Calculated properties

[r²SCAN+rVV10] LaF3(0001) slab, ligand transfer F* + SiI4 → I* + SiFI3, which hands I to a top La atom (originally bonded to 9 F), A = 1.33 nm² per surface cell (remark: not checked against measurements; other bonds change too): reaction energy at infinite separation of both reactants and products = -0.72 eV, final-state energy before desorption, relative to the separated reactants = -1.57 eV, desorption energy of the volatile product = 0.85 eV
[r²SCAN + T-matrix and Boltzmann transport] 4H-SiC (space group P63mc), Fe on C's site, 4H polytype, quasi-cubic (k) C site, charge +1, 1 unpaired electron, Fe relaxed off the site, like an interstitial beside a vacancy, no free-carrier scattering, 1e20 defects/cm³ (remark: this method missed its lab check on dopants that give free carriers; the defect's scattering is probably a little low; leaves out scattering by the defect's spin or reorientation): mean inverse phonon lifetime at 2 THz from defect-induced force-constant changes alone = 0.48 ns⁻¹, mean inverse phonon lifetime at 3 THz from defect-induced force-constant changes alone = 3.0 ns⁻¹, mean inverse phonon lifetime at 4 THz from defect-induced force-constant changes alone = 14 ns⁻¹, mean inverse phonon lifetime at 6 THz from defect-induced force-constant changes alone = 230 ns⁻¹, mean inverse phonon lifetime at 8 THz from defect-induced force-constant changes alone = 160 ns⁻¹, mean inverse phonon lifetime at 12 THz from defect-induced force-constant changes alone = 150 ns⁻¹
[optB88-vdW//rev-vdW-DF2] an adlayer of C2H5 on Al-terminated D023-ZrAl3(110), 1.47 nm² cell (remark: not checked against measurements; the surface itself rearranges; may be far too high, as forms that rebuild the surface were set aside): adlayer formation energy per adsorbate at 7.5/nm², with gaseous CH4 and H2 as reference states = 1.23 eV
[ωB97M-V/SMD//B3LYP-D4] H3PO4-aided B-O hydrolysis step in the aqueous etching of borosilicate glass (cluster model B(OH)F-OSi(OH)3), extra explicit waters: 3, etchant: 1 M, mechanism: associative (remark: this method missed its lab check): electronic energy ΔE of the third reaction intermediate (adduct) measured from the separated reactants = -43.5 kJ mol⁻¹
[r²SCAN+rVV10] otherwise clean InP(110) surface, reaction Cl* + H* → HCl(g) (recombinative desorption) at two top atoms that face each other across a trough (In-Cl and P-H), lateral cell area of 1.47 nm² (remark: the saddle may be that of another motion): TS distance between the Cl and H atoms that become bonded = 1.29 Å, R(P-H) in the transition-state geometry, bond broken = 3.85 Å, R(In-Cl) in the transition-state geometry, bond broken = 2.94 Å, lower bound on the imaginary vibrational wavenumber of the transition state = 120 cm-1
[r²SCAN+rVV10] β-Si3N4(0001) with 6.0 NH2/nm² and 6.0 NH/nm², band of the symmetric N-H stretch of hydrogen-bonded NH2 bonded to Si (one mode per cell) at the reacting site after the step Ru(dmbd)(CO)3 → Ru(dmbd)(CO)2* + CO (dmbd = 2,3-dimethylbutadiene), A_cell = 1.5 nm² (remark: such values missed their lab check in r2SCAN+rVV10; the product may have lower forms; rough for a hydrogen-bonded group): anharmonicity-corrected wavenumber (Morse model) = 3372 cm-1
[r2SCAN] a-In–Ga–Zn–O with cation ratio In:Ga:Zn = 4:2:3, In atom (bonded to 6 O; 3.71 Å from the defect) at an O vacancy with one H 3.5 Å away (charge -1; as H on metal; the missing O was bonded to 3 In and 1 Zn; the metals nearest to the vacant site are In at 1.9 Å, In at 2.2 Å, In at 2.2 Å, In at 2.4 Å and Zn at 2.9 Å) (remark: not checked against measurements; a learned potential made the glass; it may ionize in a larger cell; metals trap two of the electrons, and in HSE06 such forms are almost never as stable as charge +1; without the cell's charged background, about 0.2 eV higher per unit of positive charge; with the core hole its sign may differ): In 1s binding energy shift in the initial-state approximation, relative to the In mean in the pristine film = -0.35 eV, change in the atom's initial-state In 1s binding energy on introducing the defect = 0.00 eV
[PBEsol on HSE06 geometries] hexagonal La2O3 (space group P-3m1), Hf on La's site next to a vacancy of O, charge -3, spin 1, on the O site with 4 La at a mean 2.39 Å, about Cs symmetry, nucleus: O with 4 La at 2.35 to 2.48 Å, 5.91 Å from the atom with the most spin (remark: the ground state is unsure): isotropic hyperfine interaction with the oxygen-17 nucleus = -2.79 MHz, ¹⁷O dipolar hyperfine coupling T (A∥ = a_iso + 2T) = -0.22 MHz, nuclear quadrupole coupling constant of ¹⁷O = -0.73 MHz, net spin within the atom's Voronoi cell = 0.005 electrons
[RPBE] adsorbed W monomer on a pseudomorphic Ta double layer on Mo(110) (remark: not checked against measurements; the added element's arrangement is assumed): hopping diffusion barrier E_hop along the lowest-barrier direction = 0.629 eV
[transition-state theory on r²SCAN+rVV10] glassy Al3O3N, reaction Al-N + NH3 → Al-NH2 + H-N of one molecule with one Al-N bond, at a representative 1.91 Å Al–N bond, with the attacked Al coordinated by 1 O and 3 N, and the leaving N by 4 Al at 87°, 113° and 114° to that bond (remark: not checked against measurements; a learned potential made the glass; other bonds change too; may be several orders of magnitude too high; the search is unsure in glasses with a metal; the attacked bond doesn't fully break; no tunnelling or back reaction): log10(r/s⁻¹) for the per-bond rate r at 25 °C and an equilibrium gas pressure of 1 bar = -52.7
[r²SCAN on HSE06 geometries] α-Al2O3 (space group No. 167), Zn–Zn defect pair (Zn(Al)–Zn(Al)), charge +1, spin 3/2, about C1 symmetry, nucleus: Al with 6 O at 1.83 to 1.98 Å, 1.95 Å from the atom with the most spin (remark: the ground state is unsure; the isotropic part lacks core polarization): ²⁷Al Fermi contact coupling A_iso = -7.78 MHz, ²⁷Al dipolar hyperfine coupling b (A∥ = a_iso + 2b) = -0.14 MHz
[r2SCAN] TiN (space group No. 225), free-standing (100) slab, 5.08 nm thick,, decomposed using atomic-sphere projections, conduction along [011] at 300 K, film of 24 atomic planes: fraction of the ballistic conductance carried by layer 7 from the top (Ti/N) = 4.2 %, fraction of the ballistic conductance carried by layer 8 from the top (Ti/N) = 4.2 %, fraction of the ballistic conductance carried by layer 9 from the top (Ti/N) = 4.2 %, fraction of the ballistic conductance carried by layer 10 from the top (Ti/N) = 4.3 %, fraction of the ballistic conductance carried by layer 11 from the top (Ti/N) = 4.1 %, fraction of the ballistic conductance carried by layer 12 from the top (Ti/N) = 4.2 %
[transition-state theory on RPBE//r²SCAN+rVV10] β-Mo2N (001), clean surface, etch step *NH2 + *NH → *N + NH3(g) (NH3 forming from NH2 and a neighbouring NH; once the site has reacted with 3 HCl), A = 1.44 nm² per surface cell (remark: not checked against measurements; its electronic state is in doubt; r2SCAN+rVV10's magnetism here may be an artefact; the initial surface may have a lower form; the surface is metastable, as it has a lower form): log10 of the rate constant for crossing the barrier (in s⁻¹) at 25 °C = -11.9, log10 of the rate constant for crossing the barrier (in s⁻¹) at 250 °C = -1.0, log10 of the rate constant for crossing the barrier (in s⁻¹) at 600 °C = 4.9
[binary-encounter-Bethe (BEB) theory on G0W0 levels//ωB97X-D3(BJ)] gaseous CClI3, name: chlorotriiodomethane (remark: not checked against measurements): total electron-impact ionization cross section at 10 eV = 0.277 Å², total electron-impact ionization cross section at 12 eV = 2.37 Å², total electron-impact ionization cross section at 15 eV = 6.21 Å², total electron-impact ionization cross section at 20 eV = 11.7 Å², total electron-impact ionization cross section at 30 eV = 18.0 Å², total electron-impact ionization cross section at 50 eV = 21.7 Å²
[r²SCAN ΔSCF] a-GaZnO (Ga:Zn = 2:1), O atom (neighbours Zn at 1.86 Å (which has 3 O), Ga at 1.90 Å (4 O), Ga at 1.90 Å (4 O); 3.92 Å from the defect) at an O vacancy (charge +2; the missing O was bonded to 2 Ga and 1 Zn; nearest metals Ga at 2.0 Å, Ga at 2.3 Å, Zn at 2.5 Å, Ga at 3.1 Å and Ga at 3.4 Å) (remark: not checked against measurements; a learned potential made the glass; includes a lasting rearrangement of the glass; without the cell's charged background, about 0.2 eV higher per unit of positive charge): O 1s core-level shift (CLS) from the mean O binding energy in the pristine film = 0.64 eV
[HSE06 on r²SCAN geometries] a-In–Ga–Zn–O with cation ratio In:Ga:Zn = 1:1:4, O atom (bonded to 1 In, 1 Ga and 1 Zn; 3.72 Å from the defect) at an O vacancy with one H 3.4 Å away (charge -1; as H on metal; the missing O was bonded to 1 Ga and 2 Zn; the metals nearest to the vacant site are Zn at 1.6 Å, Zn at 1.7 Å, Zn at 2.1 Å, Zn at 2.2 Å and Zn at 3.3 Å) (remark: such values missed their lab check; a learned potential made the glass; it may ionize in a larger cell; metals trap two of the electrons, and in HSE06 such forms are almost never as stable as charge +1; includes a lasting rearrangement of the glass): ¹⁷O quadrupolar coupling constant C_Q = 5.15 MHz
[DLPNO-CCSD(T)/CBS//B3LYP-D4 plus ωB97M-V/SMD solvation] the aqueous cleavage of the Si-Si bond of SiH2(NH2)-SiH3 (a cluster model of silicon-rich nitride) by water, 3 further explicit waters, in pure water, associative path (remark: this method missed its lab check; in ωB97M-V/SMD it lies below a neighboring minimum, so is no barrier from that side): Gibbs energy ΔG of transition state 3 (hydrogen transfer step) with respect to infinitely separated reactants at 25 °C = 57.9 kJ mol⁻¹
[HSE06] cubic Y2O3, Hf–N defect pair (Hf(Y)–N(O)), charge +1, spin 1/2, on the Y site with 6 O at a mean 2.28 Å, about C1 symmetry, nucleus: N with 1 Hf at 2.14 Å and 3 Y at 2.40 to 2.50 Å, part of the defect and with the most spin: isotropic hyperfine parameter A_iso of ¹⁴N = 16.4 MHz, ¹⁴N anisotropic hyperfine constant b (A∥ = a + 2b) = 36.1 MHz, ¹⁴N quadrupole coupling constant e²qQ/h = 6.12 MHz, EFG asymmetry parameter η = 0.15, net spin within the atom's Voronoi cell = 0.853 electrons, s-orbital spin population in the atom's PAW sphere = 0.016 electrons
[RPBE//rev-vdW-DF2] the reaction SiH3Cl* → SiH2Cl* + H* on Si-terminated tetragonal MoSi2(112) precovered with 19.4 Mo per nm², 1.24 nm² cell (remark: an adsorbed state may be short-lived; it may split as it lands; the path may rise further; only an estimate, as no saddle converged): activation energy (Ea) relative to the adsorbed reactant state = 0.24 eV
[DD-PBE0 on HSE06 geometries] Si, Pt–Se defect pair (Pt(Si)–Se(Si)), charge +1, spin 1/2, about C1 symmetry, nucleus: Si with 4 Si at 2.35 to 2.36 Å, 5.97 Å from the atom with the most spin (remark: sensitive to the k-mesh; rough, as it's sensitive to the k-mesh; the isotropic part lacks core polarization): ²⁹Si a_iso = -22.5 MHz, axial component b of the ²⁹Si hyperfine tensor (A∥ = a + 2b) = -3.54 MHz
[HSE06] monoclinic HfO2 (space group P21/c), Ba on Hf's site next to Sn on Hf's site, charge -1, spin 1/2, about C1 symmetry, nucleus: Hf with 8 O at 2.05 to 2.85 Å, 2.14 Å from the atom with the most spin (remark: the isotropic part lacks core polarization): ¹⁷⁷Hf principal hyperfine coupling constant (smallest in magnitude) = -9.73 MHz, ¹⁷⁷Hf principal hyperfine coupling constant (middle by magnitude) = -10.3 MHz, ¹⁷⁷Hf HFC principal value Aii (greatest in magnitude) = -11.6 MHz
[HSE06] oxygen interstitial near the heterointerface of an amorphous HfO2 film on amorphous InGaZnO4, 6.1 Å into the amorphous InGaZnO4 from interface 1, bonded to 1 In + 1 O + 1 Zn at charge 0, bonded to 3 Ga + 1 In at charge -2 (remark: one site in one model; a metastable level; this method missed its lab check): thermodynamic charge-state transition energy (-1/-2) measured from the valence band top of amorphous InGaZnO4 = 1.06 eV, (-1/-2) charge transition level below the CBM of amorphous InGaZnO4 = 1.57 eV, thermodynamic charge-state transition energy (-1/-2) measured from the valence band top of amorphous HfO2 = 0.82 eV, (-1/-2) charge transition level below the CBM of amorphous HfO2 = 4.73 eV
[PBE0-D3(BJ)//ωB97X-D3(BJ)] gas-phase dissociative ionization e⁻ + Mn(OH)(acac) → Mn(acac) + OH⁺ + 2 e⁻, acac: acetylacetonato (remark: not checked against measurements): thermodynamic threshold energy at 0 K = 17.18 eV
[harmonic transition-state theory on rev-vdW-DF2] reaction Rh(Me-amd)(CO)2* → Rh(Me-amd)(CO)* + CO* on Rh(111) precovered with 1.9 Me-amd per nm², 1.57 nm² cell, Me-amd: N,N'-dimethylacetamidinate (remark: this method missed its lab check on clean surfaces' barriers; may be too fast, as any rise to the separated fragments isn't counted): log10 k_fwd (s⁻¹) at 200 °C = 9.8, log10 k_fwd (s⁻¹) at 300 °C = 10.6, log10 k_fwd (s⁻¹) at 400 °C = 11.1, log10 of the reactive uptake coefficient at 300 °C, excluding site blocking by the layer = 0.0